| Crystal | Space group | Case | Method | Remark | Result |
|---|---|---|---|---|---|
| the reactant complex of the gas-phase abstraction Ir(Me-amd)(CO)2 + OH → Ir(CH3NC(CH3)NCH2)(CO)2 + H2O | - | doublet; Me-amd: N,N'-dimethylacetamidinate | ωB97X-D3(BJ) | - | entropy at 298 K and 1 bar relative to the separated reactants -151.0 J/(mol K); Ir-O distance (additional bond between the two reactants) 2.12 Å; Ir-O Mayer bond order (additional bond between the two reactants) 0.72; total Hirshfeld charge on the first reactant's atoms 0.29 e; net spin population on the first reactant's atoms 0.77 |
| Zn_2 cluster on α-cristobalite SiO$_{2}$(101) (2.4 OSiMe3/nm², 2.4 OH/nm²) | - | minimum-energy configuration found, non-reacted with the surface | rev-vdW-DF2 | the same calculation in r2SCAN+rVV10 missed its lab check; an atom lies within the surface; may include a change of the surface itself; includes the cost of raising sunken adatoms to the surface; a cluster changed between flat and heaped in this method; the flat form isn't level | binding energy per atom against isolated adatoms (positive if bound) -0.03 eV; energy to detach one atom as an isolated adatom -0.07 eV |
| nickel interstitial in amorphous AlN | - | charge state q = 0, lowest-energy site per supercell, averaged over supercells | r²SCAN+rVV10 on r²SCAN geometries | not checked against measurements; a learned potential made the glass | solution energy (against bulk Ni) 1.01 eV; solution energy (against a free Ni atom) -3.83 eV |
| bromine transfer from adsorbed SiBr$_{3}$N(CH$_{3}$)$_{2}$ to the Si-terminated HfSi(210) surface (b < c < a setting) to form adsorbed SiBr$_{2}$N(CH$_{3}$)$_{2}$ | - | - | rev-vdW-DF2 | the saddle is mainly another motion than the bond's breaking | Si-Br distance in the transition state (breaking bond) 2.26 Å; magnitude of the transition state's imaginary frequency (rigid slab) 41 cm-1; net Bader charge on the adsorbate in the transition state -0.26 e; zero-point correction to the forward barrier 0.02 eV |
| NH$_{2}$/NH-terminated β-Si$_{3}$N$_{4}$(0001) (6.0 NH$_{2}$ nm⁻², 6.0 NH nm⁻²) | - | band of the scissor of NH2 bonded to Si (mixed with the scissor of NH2 bonded to Hf and Si; one mode per cell) at the reacting site after the step N-H* + N-HfCl3* → (N)2HfCl2* + HCl (earlier: HfCl4 binds at N-H and loses Cl as HCl), cell area 1.5 nm² | r²SCAN+rVV10 | such values missed their lab check in r2SCAN+rVV10; the product may have lower forms | harmonic wavenumber 1552 cm-1 |
| clean rutile TiO$_{2}$ (110) surface | - | ordered monolayer of the phosphonic acid C18H39O3P (R-PO(OH)2 → RPO3H* + H*, R = octadecyl, H* on a surface anion), 5.23 molecules/nm², 2 per cell | optB88-vdW on rev-vdW-DF2 geometries | not checked against measurements; sensitive to the slab's thickness; not every molecule is bonded to the surface; protons moved, so the layer isn't quite the equation's product | reaction energy per molecule (from the uncoated surface and the gas, negative if favourable) -4.06 eV |
| an extra Ni atom in amorphous HfAl2O5 | - | charge 0, mean over cells' lowest sites | r²SCAN | a learned potential made the glass | Bader charge of Ni 0.09 e; net spin moment 0.0 μB |
| β-Ga2O3 | C2/m | Pd on Ga's site, charge -1, spin 1, on the Ga site with 6 O at a mean 2.00 Å, about Cs symmetry, nucleus: O with 3 Ga at 1.84 to 2.03 Å and 1 Pd at 2.17 Å, 2.17 Å from the atom with the most spin, mean of 3 alike | HSE | - | isotropic ¹⁷O hyperfine coupling a -31.9 MHz; axial ¹⁷O hyperfine coupling b (A∥ = a + 2b) -7.55 MHz; quadrupole coupling eQVzz/h of ¹⁷O -2.85 MHz; field-gradient asymmetry η 0.75; net spin on the atom (in its Voronoi cell) 0.083 electrons; net s spin on the atom (in its PAW sphere) 0.008 electrons |
| cubic diamond (C) | - | pair made of substitutional O and substitutional Ge, charge -1, spin 1/2, about C1 symmetry, nucleus: C with 4 C at 1.53 to 1.55 Å, 2.32 Å from the atom with the most spin | HSE | - | principal ¹³C hyperfine value (smallest in size) 21.1 MHz; principal ¹³C hyperfine value (middle in size) 21.9 MHz; principal ¹³C hyperfine value (largest in size) 28.0 MHz; core-polarization part of the isotropic ¹³C hyperfine coupling -1.37 MHz |
| bare monoclinic HfO2(-111) | - | Cl atom (in C2H6ClSi; bonded to Si, and to Hf of the surface) of reacted SiMe2Cl2 (split into C2H6ClSi (on Hf and O) and Cl (on Hf)), coverage 0.76 per nm² | PBEsol ΔSCF on r²SCAN+rVV10 geometries | its lab check passed, but had no case like this; other products may be lower | core-level Cl 2p3/2 binding energy (from the vacuum level of the adsorbate-free surface, calibrated to one measured line) 205.22 eV |
| a-In–Ga–Zn–O with cation ratio In:Ga:Zn = 2:1:3 | - | In atom (bonded to 6 O at 2.07 to 2.48 Å), defect-free, melt-quenched sample 5 | LAK on r²SCAN geometries | such values missed their lab check, which had only other elements; a learned potential made the glass | quadrupole coupling C_Q of ¹¹⁵In 180 MHz |
| gas-phase electron-impact dissociative ionization Cr(CO)$_{5}$(PH$_{3}$) + e⁻ → PH$_{3}$⁺ + Cr(CO)$_{5}$ + 2e⁻ | - | - | B2GP-PLYP-D3(BJ)//ωB97X-D3(BJ) | not checked against measurements | thermochemical threshold energy at 0 K 11.59 eV |
| a-In–Ga–Zn–O with cation ratio In:Ga:Zn = 4:1:1 | - | Zn atom (bonded to 4 O at 1.94 to 2.05 Å), defect-free, melt-quenched sample 7 | r²SCAN with semicore states | such values missed their lab check; a learned potential made the glass | quadrupole coupling C_Q of ⁶⁷Zn 15.9 MHz |
| stack of ZrO$_{2}$ (monoclinic, (010) orientation) between TiN(001) electrodes with its oxygen content raised by 5.5 atoms/nm² | - | O atom (bonded to 3 Zr at 2.02 to 2.12 Å; 3.5 Å from the defect's centre; 4.2 Å into the monoclinic ZrO2(010) from the electrode's outer plane) at interstitial F (2.1 Å into the monoclinic ZrO2(010) from the electrode's outer plane) in a stack | LAK ΔSCF on r²SCAN geometries | atoms' shifts narrowly missed their lab check; one small model of the interface; includes a wider rearrangement of the stack; the oxide's binding energies are probably too high | core-level O 1s binding energy (from the Fermi level, calibrated to one measured line) 530.32 eV |
| bixbyite In2O3 | Ia-3 | As on O's site, net spin 1 μB at charge +4 and 0 μB at charge +3 | DD-r²SCAN | it has rearranged away from the named sites; one charge is never the lowest (negative U); such values missed their lab check | emission width at 0 K (electron capture at charge +4) 0.38 eV |
| GeS$_{2}$ glass | - | one Kr atom, at one cell's bottleneck, in a ring of 12 Ge and 12 S atoms, centred 2.74 Å from the nearest atom of the undisturbed glass, closest contact Kr to S 3.21 Å | PBE0-D3(BJ) on r²SCAN+rVV10 geometries | not checked against measurements; a learned potential made the glass | barrier to permeation (highest point of the easiest path through the glass, relative to the free gas) 0.28 eV; barrier to diffusion (highest point of the easiest path through the glass, relative to the lowest site) 0.61 eV |
| wurtzite ZnO | - | pair made of an Al dopant on a Zn site and an Ag dopant on a Zn site, charge 0, C1 symmetry, local vibrational mode: the 2nd highest of 8 | r²SCAN | - | share of the mode's kinetic energy (on the defect's Al) 0.37; share of the mode's kinetic energy (on an O 1.79 Å from the defect's Al, the higher in share of 2 such) 0.30; share of the mode's kinetic energy (on an O 1.79 Å from the defect's Al, the lower in share of 2 such) 0.25; angle of the motion from the c axis (for the defect's Al) 90 degrees |
| LaF$_{3}$ surface with (0001) orientation | - | ligand transfer F* + MoO2Cl2 → Cl* + MoO2FCl, which hands Cl to a top La atom (originally bonded to 9 F), 1.33 nm² surface cell | r²SCAN+rVV10 | - | Cl-La distance at the transition state (a bond that the reaction forms) 2.85 Å; Mo-F distance at the transition state (a bond that the reaction forms) 1.92 Å; Mo-Cl distance at the transition state (a bond that the reaction breaks) 3.42 Å; F-La distance at the transition state (a bond that the reaction breaks, shorter of two) 2.69 Å; F-La distance at the transition state (a bond that the reaction breaks, longer of two) 5.31 Å; lower bound on the transition state's imaginary frequency 53 cm-1 |
| Se-substituted N dangling bond (three Ga back-bonds) near the Al$_{2}$SiO$_{5}$/GaN(0001) interface | - | interface 2 (Al$_{2}$SiO$_{5}$ on N-polar GaN(000-1)), 1.2 Å into the GaN | HSE | one site in one model | net spin moment (charge state +1) 1 μB; length of the Se atom's shortest bond, to Ga (charge state +1) 2.322 Å; intrinsic atomic orbital (IAO) charge of the Se atom (charge state +1) -0.01 e; largest Hirshfeld spin of one atom, on N (charge state +1) 0.72 μB |
| CpCo(CO)₂ adsorbed on clean Al(111) | - | adsorbed as the whole molecule, 0.91 per square nanometre | r²SCAN+rVV10 | partly dissociated, with a bond stretched by over 18% | shortest bond from adsorbate Co to surface Al 2.42 Å; shortest bond from adsorbate C to surface Al 2.09 Å; largest change in Co-C bond length on adsorption 1.683 Å; largest change in C-C bond length on adsorption -0.075 Å; largest change in C-H bond length on adsorption 0.017 Å |
| Cu | Fm-3m | Zn impurity on the (111) surface, zinc adatom in a threefold fcc hollow of the terrace, coverage of one atom per 7.6 Å of step, on unreconstructed vicinal (332) with terraces of width 11.7 Å and close-packed B steps exposing triangular microfacets | GGA-PBEsol | - | height above the unrelaxed terrace 1.86 Å; shortest Zn-Cu distance 2.41 Å |
| the aqueous cleavage of the Si-N bond of Si(OH)3-NHSiH3 (a cluster model of silicon nitride) by water | - | 1 further explicit water, in pure water, associative path | PBE0-D3(BJ)/SMD//B3LYP-D4 | this method missed its lab check; the change with temperature is unreliable; ωB97M-V's Si-N barriers are far below those from measured etch rates | log10 of the Eyring rate per bond in s⁻¹ (80 °C, in pure water) -2.1; log10 of the Eyring rate per bond in s⁻¹ (160 °C, in pure water) -0.9 |
| In-Ga-O in the amorphous phase (In:Ga at. ratio 1:1) | - | O atom (bonded to 1 In and 2 Ga at 1.83 to 2.09 Å), defect-free, melt-quenched sample 8 | r²SCAN with semicore states | such values missed their lab check; a learned potential made the glass | quadrupole coupling C_Q of ¹⁷O 5.75 MHz |
| c-Si | - | pair made of interstitial Cr and substitutional Al, charge +1, Cs but nearly C3v symmetry, atom: the defect's Al, with 4 Si and 1 Cr as neighbours | RPBE at r²SCAN's lattice | - | single-atom (Einstein) wavenumber (stiffest axis, with all other atoms held, 64-site cell, one k-point) 436 cm-1 |